Computed values

Q: What does r2SCAN+U+rVV10 give for Mn3In2Cl8 (#12)?
A: The magnetization M is 0.00 μB per atom.

Q: What does PBEsol give for the (100) surface plane of Ta4N5 (#87)?
A: The workfunction is 3.83 eV.

Q: What does HSE06+D3 give for RbInTe (Pnma)?
A: The V/N is 36.8 A^3/atom.

Q: What does the study of adsorption in HSE06 (starting from r2SCAN's structures) give for the (01-12) surface of Ti8C4N (R-3m)?
A: The HSE06 adsorption energy of O is -3.662 eV.